Computed values

In the lab, MnNi2Sn (Fm-3m) shows a saturation moment per atom of 1.05 μB (L21, spontaneous magnetisation at 4.2 or 5 K). When Heusler MnNi2Sn is calculated with DFT (LDA), the total magnetic moment per atom is 1.00 μB per atom.